DFT results

bare Mo(110) versus amorphous SiO2 with 4.1 OH per nm², initial uptake of tricarbonyl(trimethylenemethane)ruthenium with no inhibitor, precursor at 10 Pa by transition-state theory on rev-vdW-DF2//r2SCAN+rVV10 (no better than guessing on published processes) (remark: this method missed its lab check on sticking probabilities; first steps on ideal surfaces, not a film's selectivity; one patch of a glass that a learned potential made; the limits are for a further step that takes 1 s or no time; the reference surface relaxed to a lower form; the slab has a lower form; this approach missed its lab check on selectivity; uptake on Mo(110) may be too high) => lower estimate of log10 of the relative uptake rate, Mo(110) vs. SiO₂, at T = 250 °C 7.9, lower estimate of log10 of the relative uptake rate, Mo(110) vs. SiO₂, at T = 350 °C 7.5, upper limit of log10 of the uptake rate on Mo(110) over that on SiO₂ at 250 °C 10.3, upper limit of log10 of the uptake rate on Mo(110) over that on SiO₂ at 350 °C 11.6